compound, symmetry, method, gravimetric heat capacity at constant volume (298 K) [kJ/(kg K)]
triclinic LiCo(SO4)F, "P-1, #2", r²SCAN+U, 0.758
LaOSe, Cmce, r2SCAN meta-GGA, 0.290
hexagonal PrCd3P3, "P6_3/mmc, #194", r2SCAN meta-GGA, 0.286
monoclinic ZnMoO4, "P2/c, #13", r2SCAN meta-GGA, 0.496
AgTiF5, C2/c, r2SCAN meta-GGA, 0.589
triclinic Cu3Nb2O8, "P-1, #2", r2SCAN meta-GGA, 0.494
orthorhombic Al4VO7, "Cmcm, #63", r²SCAN+U, 0.724
Ba2ZnS3, Pnma, r²SCAN+rVV10, 0.324
monoclinic Lu2GeO5, "C2/c, #15", r2SCAN meta-GGA, 0.304
monoclinic C2H6N4NaO4P, "C2/c, #15", r²SCAN+rVV10, 1.04
triclinic AlTi2VO6, "P1, #1", r²SCAN+U, 0.678
Ba2O(SO4), C2/m, r2SCAN meta-GGA, 0.379